crystal & space group & case & functional & remark & result \\
\hline
Ta2V2CN & No. 156 & - & DFT (PBEsol) & - & DOS within ~0.2 eV of E_F 0.434 states/eV per atom; Hill shear modulus 131.2 GPa; Hill Young's modulus E_H 335.9 GPa; elastic stiffness c11 473.6 GPa; elastic stiffness c12 146.3 GPa; elastic stiffness c13 146.4 GPa \\
W2InSi3 & No. 99 & - & mBEEF & - & mean atomic volume 14.8 A^3/atom \\
RbCaCO3F & No. 187 & - & HSE06 hybrid DFT & - & calculated energy band gap 6.13 eV \\
Ti2ZrVGe2 & P-4m2 & -0.5% biaxial strain in the (001) plane & HSEsol & without LO-TO splitting & highest-frequency Γ mode without LO–TO splitting 355 cm⁻¹ \\
FeAgNi & No. 107 & - & DFT (PBEsol) & without LO-TO splitting & highest-frequency Γ mode without LO–TO splitting 257 cm⁻¹ \\
MgRh2In & No. 225 & - & HSE06 hybrid DFT & - & mean atomic volume 15.5 A^3/atom \\
ZnSb2S & No. 160 & - & PBEsol+D3 & - & elastic stiffness c33 62.07 GPa; elastic stiffness c44 11.16 GPa; VRH Poisson's ratio 0.325 \\
Al3BN2P2 & No. 115 & under biaxial strain of +2.4% in the (001) plane, other dimensions fixed & DFT-LDA & - & frequency of the lowest Γ-point optical mode (negative values denote imaginary frequencies) 176.7 cm⁻¹ \\
Rb2HgSe & No. 225 & - & r2SCAN meta-GGA & - & frequency of the lowest Γ-point optical mode (negative values denote imaginary frequencies) 43.99 cm⁻¹ \\
MgCaTe2 & No. 123 & - & DFT (PBEsol) & - & formation energy -1.20 eV per atom \\
Sc4Al3 & No. 191 & - & PET-OMat-S (machine-learned potential) & - & elastic stiffness c44 31.52 GPa; VRH Poisson's ratio 0.269; longitudinal wave speed c_L in a polycrystal 6.089 km/s; polycrystalline transverse sound velocity 3.424 km/s; Debye temperature Θ_D from the average sound velocity 414.4 K \\
V2Pb & No. 139 & - & DFT-LDA & - & bulk modulus B 153 GPa \\
BaY3Al8 & P3m1 & - & HSE06 hybrid DFT & - & DOS within ~0.4 eV of E_F 0.452 states/eV per atom \\
Ag2AlGaO4 & P-3m1 & 1 + 1 superlattice & HSE06 hybrid DFT & - & calculated energy band gap 2.45 eV \\
RuGe2 & C2/m & - & PET-OMAD-S (machine-learned potential) & - & frequency of the lowest Γ-point optical mode (negative values denote imaginary frequencies) 117.0 cm⁻¹ \\
Nb2Pt & No. 140 & (001) in-plane biaxial strain of +0.8% & PET-MAD-S 1.6 (machine-learned potential) & - & ΔE vs. the undeformed cell 2.686 meV/atom; mean in-plane stress (negative in compression) 3.161 GPa \\
Ba2Ca6Zn3Ag & No. 107 & - & r2SCAN meta-GGA & - & volumetric mass density 3.412 g/cm^3; mean distance to the closest neighbouring atom 3.223 Å; a 5.390 Å; c 27.45 Å; average distance from Zn to its 8 nearest neighbors 3.270 Å; average distance from Ag to its 8 nearest neighbors 3.216 Å \\
SrCaLa4C2Sn2 & No. 139 & - & rev-vdW-DF2 & doubtful: it includes the strain energy of another functional's geometry & ΔE_mix vs. P4/mmm CaLa2CSn and P4/mmm SrLa2CSn 2.578 meV/atom \\
RuPtCuAl & No. 47 & - & SCAN & - & DOS within ~0.2 eV of E_F 0.753 states/eV per atom; average Fermi velocity 3.199 10⁵ m/s \\
CsCa2InCl6 & No. 146 & - & r2SCAN meta-GGA & - & volumetric mass density 2.885 g/cm^3; mean distance to the closest neighbouring atom 2.832 Å; a 7.605 Å; c 18.64 Å; mean distance between the cesium site and the 6 closest atoms 3.656 Å \\
LiSnAs & No. 166 & (10-10) in-plane biaxial strain of -2% & DFT (PBEsol) & - & frequency of the lowest Γ-point optical mode (negative values denote imaginary frequencies) 65.15 cm⁻¹ \\
Nb2PtAl3 & Cmmm & - & TM & - & formation energy -0.56 eV per atom \\
Pb3STe2 & No. 12 & - & B1WC & - & calculated energy band gap 1.08 eV \\
SrHOCl & No. 186 & - & DD-r2SCANH & - & calculated direct band gap 8.659 eV \\
In4N3P & No. 156 & - & DFT (PBEsol) & - & frequency of the lowest Γ-point optical mode (negative values denote imaginary frequencies) 42.21 cm⁻¹ \\
BaAg2Br8 & I422 & -1% uniaxial strain along [110] & r2SCAN meta-GGA & doubtful: it relaxed to a cell whose proportions differ from the given one's by over 8% & frequency of the lowest Γ-point optical mode (negative values denote imaginary frequencies) 28.81 cm⁻¹ \\
barium aluminum tantalate & No. 225 & - & DFT (PBEsol) & - & bulk modulus B 176 GPa \\
Rb2AuAgTe2 & C2/m & - & DFT-LDA & - & calculated direct band gap 1.466 eV \\
AuAsTe4 & C2/m & - & optB86b-vdW & - & DOS within ~0.2 eV of E_F 0.484 states/eV per atom \\
TiPt2S6 & C2/m & - & r2SCAN meta-GGA & - & direction-averaged hole mass m_h (harmonic mean) 1.188 m_0 \\
ZnWN2 & No. 194 & - & DFT (PBEsol) & - & mean atomic volume 9.8 A^3/atom \\
WTlOI2Br2 & C2/m & - & vdW-DF3-opt2 & - & DOS within ~0.4 eV of E_F 0.571 states/eV per atom; ΔE_mix vs. C2/m WTlOBr4 and C2/m WTlOI4 3.573 meV/atom \\